According to the study of doping limits (r2SCAN, against HSE06's band edges), Cu2CdGeTeS3 (space group #8) has a depth of the n-type pinning level below the bottom of the conduction band of 0.45 eV, a p-type Fermi level limit above Ev of 0.14 eV and a larger of the doping-limit offsets EC − E_lim(n) and E_lim(p) − EV of 0.45 eV.
At the the study of doping limits (r2SCAN+rVV10, against HSE06's band edges) level, Ga5As3Te3 (space group Pmm2) shows a depth of the n-type pinning level below the bottom of the conduction band of 0.154 eV and a p-type Fermi level limit above Ev of -0.79 eV.